{"compound": "Cu", "space_group": "Fm3̄m, #225", "system": "S atom adsorption on the (111) surface, surface: unreconstructed (557), step type: A, terrace width: 12.4 Å, step length per S: 7.6 Å, site: hcp hollow at step, coordination: 2 Cu (edge) + 1 Cu (terrace)", "method": "GGA-PBEsol", "remark": "not checked against measurements; on a coarse k-mesh; may be a saddle", "energy relative to the most stable step site [eV]": 0.32}
{"compound": "Ru", "space_group": "P6₃/mmc, #194", "system": "H atom adsorption on the (0001) surface, H adsorbed in an hcp hollow at the close-packed B-type step ({111}-like microfacet) and coordinated to 1 edge and 2 terrace Ru, one adsorbate per 8.1 Å of step, unreconstructed stepped (011̄9) surface, alternating A- and B-type steps, average terrace width 10.5 Å", "method": "GGA-PBEsol", "remark": "not checked against measurements; on a coarse k-mesh; may be a saddle", "energy relative to the most stable step site [eV]": 0.19}